Computed values

Calculations on KNaBa2F6 in P21/m with DFT (r2SCAN) yield a theoretical density of 3.87 g/cc and a cohesive energy of 4.73 eV/atom.
Calculations on L12 In3U (spin polarization neglected) with DFT (r2SCAN) yield a theoretical density of 10.06 g/cc, a cohesive energy of 3.17 eV/atom and a DOS at E_F of 2.11 per eV per atom.
With DFT (r2SCAN), we obtain for orthorhombic TaAgS3 in Cmcm a theoretical density of 6.86 g/cc, an energy relative to the most stable decomposition products of 0 meV/atom and a cohesive energy of 4.74 eV/atom. Experimentally, TaAgS3 (phase not stated) has a density of 6.82 g/cm³ (orthorhombic, layered).
Calculations on orthorhombic FeCoBi2O6 in Pmc21 with r2SCAN+U yield a theoretical density of 7.83 g/cc and an energy relative to the most stable decomposition products of 28 meV/atom.
Calculations on trigonal V3Ra2K2F12 in P3m1 with r2SCAN+U yield a theoretical density of 5.21 g/cc and an energy relative to the most stable decomposition products of 43 meV/atom.
Calculations on tetragonal Zr2La3N5I2 in I4/mmm with DFT (r2SCAN) yield a theoretical density of 5.91 g/cc, an energy relative to the most stable decomposition products of -35 meV/atom and a cohesive energy of 5.96 eV/atom.
Calculations on tetragonal MoFeCoO6 in P-421m with r2SCAN+rVV10 yield a theoretical density of 5.74 g/cc, an energy relative to the most stable decomposition products of 47 meV/atom and a cohesive energy of 5.42 eV/atom.
With DFT (r2SCAN), we obtain for tetragonal MoTlO4 in I41/a (spin polarization neglected) a theoretical density of 7.20 g/cc, a cohesive energy of 4.84 eV/atom and a DOS at E_F of 0.179 per eV per atom.